Calculated properties

Calculations on a cobalt-on-mercury substitution (Co_Hg) in zinc-blende HgTe (sublattice concentration 1/16) with r2SCAN yield a substitution energy of 0.45 eV. With r2SCAN, we obtain for a hafnium-on-vanadium substitution (Hf_V) in cubic V₃Co (Pm3̄n) (sublattice concentration 1/24) a density of states within about 0.4 eV of the Fermi level of 0.900 states/eV per atom. With HSE06, we obtain for the (110) surface of monoclinic Fe₇Ga₃ (C2/m) (d_slab = 10.5 Å) (remark: doubtful) a spin polarisation near the Fermi level of -8.07 %. With r2SCAN, we obtain for a bismuth-on-silicon substitution (Bi_Si) (site 1 of 2) in trigonal ordered Mg₀.₅Zn₁.₅RhSi (P3m1) (sublattice concentration 1/8) a density of states within about 0.4 eV of the Fermi level of 0.186 states/eV per atom. With PBEsol, we obtain for the (110) surface of AuZn4Ga (P4/mmm) (4.8 Å film) a calculated band gap of 0.00 eV. With HSE06, we obtain for a cobalt-on-niobium substitution (Co_Nb) in double perovskite Sr₂AlNbO₆ (sublattice concentration 1/4) (remark: doubtful: it includes the strain energy of another functional's geometry) a substitution energy of 9.97 eV. With HISS, we obtain for a neutral iron-site vacancy (V_Fe) (site 2 of 2) in hexagonal Fe₆GaGe (P6̄m2) (24-atom supercell) (remark: doubtful: the cells may be in different spin or electronic states, so their differences needn't come from the stated change) a density of states within about 0.4 eV of the Fermi level of 0.291 states/eV per atom, a spin polarisation near the Fermi level of -21.85 %, a net spin moment of the cell of 46.88 μB and a largest spin moment on one atom of 3.010 μB. With vdW-DF2, we obtain for the (110) surface of cubic Fr₂RbLuF₆ (Fm3̄m) (d_slab = 6.8 Å) an ionization energy of 6.57 eV. Calculations on a neutral nitrogen-site vacancy (V_N) in cubic antiperovskite Ba₃SnN (40-site supercell, all Δμ = 0 relative to the elemental phases) with PBEsol yield a formation energy of -0.99 eV. With r²SCAN+D3(BJ)+SOC, we obtain for the (110) surface of orthorhombic ordered TiGe₀.₅Si₁.₅ (Pmm2) (d_slab = 9.0 Å) (remark: doubtful) a density of states within about 0.2 eV of the Fermi level of 0.569 states/eV per atom. With HSE06, we obtain for a vanadium-on-aluminum substitution in ZnAl₂O₄ spinel (Fd3̄m) (sublattice concentration 1/8) a calculated widest gap near the Fermi level of 3.194 eV, a calculated gap between filled and empty levels of 3.194 eV, a net spin moment of the cell of 2 μB and a largest spin moment on one atom of 1.647 μB. Calculations on Lu substituting for Ta in TaSi2 (P3212) (1 in 9) with r²SCAN+rVV10 yield a substitution energy of 0.70 eV. With r2SCAN, we obtain for rhombohedral Mg₃Zn₄S₅Se₂ (R3m) a lattice constant a of 3.937 Å and a lattice constant c of 68.17 Å. Calculations on a vanadium-on-silver substitution (site 1 of 2) in orthorhombic Ag₃PSe₄ (Pmn2₁) (8.33% V doping) with DD-PBE0 yield a calculated widest gap near the Fermi level of 0.894 eV and a calculated gap between filled and empty levels of 0.894 eV. With HSE06, we obtain for a tin-on-aluminum substitution (Sn_Al) (15-fold site) in monoclinic Ir₂Al₈Ge (C2/m) (6.25% Sn doping) a density of states within about 0.4 eV of the Fermi level of 0.180 states/eV per atom. With r2SCAN, we obtain for hexagonal TaMo₃Se₈ (P6̄m2) a density of states within about 0.4 eV of the Fermi level of 0.193 states/eV per atom. Calculations on the (010) surface of monoclinic ordered Ga₁.₅Al₀.₅Se₀.₅Te₂.₅ (Cm) (d_slab = 8.3 Å) with GAM (remark: doubtful: it includes the strain energy of another functional's geometry) yield a surface energy of 0.19 J/m2. With r²SCAN+D4, we obtain for a zinc-on-beryllium substitution (Zn_Be) (11-fold site) in tetragonal Be₄B (P4/nmm) (12.5% Zn doping) a density of states within about 0.4 eV of the Fermi level of 0.095 states/eV per atom. Calculations on a (001) film of TiGe (about 9 Å thick) with HSE06 yield a work function of 3.91 eV. With HSE12s, we obtain for the (100) surface of MgAg2GeO4 (I-4) (10.0 Å film) (remark: doubtful: it includes the strain energy of another functional's geometry) a surface energy of 1.04 J/m2. With r2SCAN, we obtain for rhombohedral HNiOCl (R3m) a net magnetic moment of 0.50 μB/atom. With PET-MAD-S 1.6 (machine-learned potential), we obtain for a neutral Se vacancy (site 3 of 4) in SnGeSe4 (Pc) (36-atom cell, from the pure elements) a formation energy of 1.26 eV. With HSE06, we obtain for a neutral bismuth antisite on the tellurium site (Bi_Te) (next to 1 Bi, 1 Ge and 2 Sb) in monoclinic GeBiSbTe₄ (P2) (28-site supercell, all Δμ = 0 relative to the elemental phases) (remark: doubtful: it includes the strain energy of another functional's geometry) a formation energy of 0.57 eV. With PBEsol, we obtain for orthorhombic Sc₂MnRh₃ (Cmmm) a density of states within about 0.2 eV of the Fermi level of 0.345 states/eV per atom, a spin polarisation near the Fermi level of 31.18 % and a largest spin moment on one atom of 3.768 μB. With PBEsol, we obtain for cubic Rb₂MnHgCl₆ (Fm3̄m) (remark: not the ground state) a formation energy of -1.35 eV/atom. Calculations on a lithium-on-palladium substitution (Li_Pd) in tetragonal Y₂RhPd (P4/mmm) (sublattice concentration 1/8) with r2SCAN yield a lattice constant a of 3.449 Å, a lattice constant c of 6.999 Å, a mean distance from the doped site to its 8 nearest neighbours of 3.084 Å and a change in volume per atom of 0.647 %. Calculations on the (100) surface of tetragonal ScNiC₂ (P4/nmm) (d_slab = 8.3 Å) with HSE06 yield a work function of 3.66 eV. Calculations on tetragonal Sr₂LiAgTe₂F₂ (P4̄m2) with HSE06 yield a density of 5.360 g/cm³, a mean distance to the nearest neighbour of 2.682 Å, a mean distance from Li to its 8 nearest neighbours of 2.948 Å and a mean distance from Ag to its 8 nearest neighbours of 2.948 Å. With PBEsol, we obtain for the (010) surface of orthorhombic FeCo₅ (Cmmm) (d_slab = 15.8 Å) a calculated band gap of 0.00 eV. Calculations on Ag substituting for In in TiAuIn2 (P4/mmm) (1 in 16) with r2SCAN yield a density of states within about 0.4 eV of the Fermi level of 0.561 states/eV per atom. With r2SCAN, we obtain for monoclinic CoI₂O₆ (P2₁) a volume of 14.7 Å³/atom. With PBEsol, we obtain for tetragonal MgScHfFe (P4mm) a formation energy of -0.11 eV/atom.